{"compound": "am-InGaZnO4 with a surface OH concentration of 6.9 per nm²", "system": "surface Ga atom (bonded to 4 O, and to O of the adsorbate; 2.6 Å below the adsorbate-free surface's top heavy atom) beside intact adsorbed EtOH, surface coverage 0.86 nm⁻²", "method": "PBEsol ΔSCF on r²SCAN+rVV10 geometries", "remark": "its lab check passed, but had no case like this; one small patch, and a learned potential made the glass; the surface is metastable, as it has a lower form", "Ga 2p3/2 BE shift from the substrate signal [eV]": 0.49}
{"compound": "single gas-phase pair of neutral O and Mg atoms", "system": "lowest electronic state found, head-on collision, vs. center-of-mass energy", "method": "scalar-relativistic MP2", "remark": "not checked against measurements", "closest-approach distance at 10 eV [Å]": 1.158, "closest-approach distance at 30 eV [Å]": 0.961, "closest-approach distance at 100 eV [Å]": 0.674, "closest-approach distance at 300 eV [Å]": 0.4762, "closest-approach distance at 1000 eV [Å]": 0.3029, "closest-approach distance at 3000 eV [Å]": 0.1723}